formula, theory, remark, result
Ni substituting for one Al atom in the outermost atomic layer of Al-terminated θ-CuAl₂(001), rev-vdW-DF2, -, perpendicular height of nickel measured from the outermost atoms of the clean surface -0.51 Å; shift of Ni from its lattice site 0.76 Å; shortest Ni–Al distance 2.38 Å; shortest Ni–Cu distance 2.50 Å; net Bader charge of Ni -1.64 e; maximum host-atom displacement Δr_max 0.60 Å
Al/Co-terminated CoAl(110) with one outermost Al atom replaced by Ni, rev-vdW-DF2, -, perpendicular height of nickel measured from the outermost atoms of the clean surface -0.16 Å; shift of Ni from its lattice site 0.16 Å; shortest Ni–Co distance 2.43 Å; shortest Ni–Al distance 2.75 Å; net Bader charge of Ni -0.24 e; maximum host-atom displacement Δr_max 0.09 Å
Ni in place of one Pd atom in the top plane of the Pd(100) surface, rev-vdW-DF2, "magnetic, but relaxed without spin", perpendicular height of nickel measured from the outermost atoms of the clean surface -0.25 Å; shift of Ni from its lattice site 0.25 Å; shortest Ni–Pd distance 2.58 Å; net Bader charge of Ni 0.22 e; maximum host-atom displacement Δr_max 0.08 Å
Mo/Si-terminated tetragonal MoSi₂(110) with one Mo atom at 0.1 Å depth replaced by Ni, rev-vdW-DF2, -, perpendicular height of nickel measured from the outermost atoms of the clean surface -0.39 Å; shift of Ni from its lattice site 0.29 Å; shortest Ni–Si distance 2.33 Å; net Bader charge of Ni -0.40 e; maximum host-atom displacement Δr_max 0.07 Å